Ag3Sb2F18 in P2_1/c
functional: r2SCAN+rVV10
Ag 4d orbital occupancy per atom: 9.0
centroid of the occupied Ag 4d PDOS (E_VBM = 0): -2.81 eV
Sb 5s orbital occupancy per atom: 0.6
centroid of the occupied Sb 5s PDOS (E_VBM = 0): -7.93 eV
Sb 5p orbital occupancy per atom: 0.8
centroid of the occupied Sb 5p PDOS (E_VBM = 0): -4.51 eV

CaF2-type uranium dinitride
functional: r2SCAN meta-GGA
U 6d orbital occupancy per atom: 1.8
centroid of the occupied U 6d PDOS (E_VBM = 0): -3.79 eV
U 5f orbital occupancy per atom: 2.6
centroid of the occupied U 5f PDOS (E_VBM = 0): -1.83 eV
N 2p orbital occupancy per atom: 3.6
centroid of the occupied N 2p PDOS (E_VBM = 0): -2.61 eV

Tm4RhIn in F-43m
functional: r2SCAN meta-GGA
In 5p orbital occupancy per atom: 2.4
occupied In 5p band centre relative to E_F: -2.35 eV

Ba2MgPuO6 in Fm-3m
functional: r2SCAN+U
O 2p orbital occupancy per atom: 4.9
centroid of the occupied O 2p PDOS (E_VBM = 0): -2.48 eV

KGaAl2I8 in P-3
functional: r2SCAN+rVV10
K 3p orbital occupancy per atom: 6.0
centroid of the occupied K 3p PDOS (E_VBM = 0): -14.10 eV
Ga 4s orbital occupancy per atom: 1.9
centroid of the occupied Ga 4s PDOS (E_VBM = 0): -3.28 eV
Ga 4p orbital occupancy per atom: 1.1
Al 3p orbital occupancy per atom: 1.8

ordered Sc1.5In0.5N in P6_3/mmc
functional: r2SCAN meta-GGA
Sc 3d orbital occupancy per atom: 1.6
occupied Sc 3d band centre relative to E_F: -2.91 eV
In 5s orbital occupancy per atom: 1.2
occupied In 5s band centre relative to E_F: -5.22 eV
In 5p orbital occupancy per atom: 2.3
occupied In 5p band centre relative to E_F: -2.32 eV

W2Ir2PtB5 in Imm2
functional: r2SCAN meta-GGA
B 2p orbital occupancy per atom: 2.5
occupied B 2p band centre relative to E_F: -5.47 eV

ordered SrGa2.5Al1.5 in P-4m2
functional: r2SCAN meta-GGA
Ga 4s orbital occupancy per atom: 1.1
occupied Ga 4s band centre relative to E_F: -6.60 eV
Ga 4p orbital occupancy per atom: 2.3
occupied Ga 4p band centre relative to E_F: -3.35 eV
Al 3p orbital occupancy per atom: 2.3
occupied Al 3p band centre relative to E_F: -3.21 eV

Sr2Rh3CuSb4 in P-4m2
functional: r2SCAN meta-GGA
Rh 4d orbital occupancy per atom: 8.6
occupied Rh 4d band centre relative to E_F: -2.46 eV
Cu 3d orbital occupancy per atom: 9.8
occupied Cu 3d band centre relative to E_F: -3.14 eV
Sb 5s orbital occupancy per atom: 1.6
occupied Sb 5s band centre relative to E_F: -9.96 eV

Sr2Ni3IrSn4 in P-4m2
functional: r2SCAN meta-GGA
Sn 5p orbital occupancy per atom: 3.1
occupied Sn 5p band centre relative to E_F: -2.96 eV

hcp ruthenium metal in P6_3/mmc
functional: r2SCAN meta-GGA
Ru 4d orbital occupancy per atom: 7.1
occupied Ru 4d band centre relative to E_F: -3.28 eV

ferroelectric sodium nitrite
functional: r2SCAN meta-GGA
N 2p orbital occupancy per atom: 2.5
centroid of the occupied N 2p PDOS (E_VBM = 0): -5.84 eV
O 2p orbital occupancy per atom: 4.5
centroid of the occupied O 2p PDOS (E_VBM = 0): -3.63 eV

Cs3GeF7 in P4/mbm
functional: r2SCAN meta-GGA
Cs 5p orbital occupancy per atom: 5.9
centroid of the occupied Cs 5p PDOS (E_VBM = 0): -5.61 eV
Ge 4s orbital occupancy per atom: 0.5
centroid of the occupied Ge 4s PDOS (E_VBM = 0): -7.98 eV
Ge 4p orbital occupancy per atom: 0.7
centroid of the occupied Ge 4p PDOS (E_VBM = 0): -5.15 eV

NH4Cu(HSeO3)2Cl in Pnma
functional: r2SCAN+U
Se 4p orbital occupancy per atom: 2.1
centroid of the occupied Se 4p PDOS (E_VBM = 0): -4.99 eV
Cl 3p orbital occupancy per atom: 5.7
centroid of the occupied Cl 3p PDOS (E_VBM = 0): -0.49 eV
O 2p orbital occupancy per atom: 4.9
centroid of the occupied O 2p PDOS (E_VBM = 0): -3.25 eV

Hf2TiGa in P4/mmm
functional: r2SCAN meta-GGA
Hf 5d orbital occupancy per atom: 3.2
occupied Hf 5d band centre relative to E_F: -1.80 eV
Ti 3d orbital occupancy per atom: 2.8
occupied Ti 3d band centre relative to E_F: -1.31 eV
Ga 4s orbital occupancy per atom: 1.1
occupied Ga 4s band centre relative to E_F: -7.12 eV

Cs2RbScCl6 in Fm-3m
functional: r2SCAN+rVV10
Cs 5p orbital occupancy per atom: 6.0
centroid of the occupied Cs 5p PDOS (E_VBM = 0): -6.17 eV
Rb 4p orbital occupancy per atom: 6.0
centroid of the occupied Rb 4p PDOS (E_VBM = 0): -8.16 eV
Sc 3d orbital occupancy per atom: 1.5
Cl 3p orbital occupancy per atom: 5.6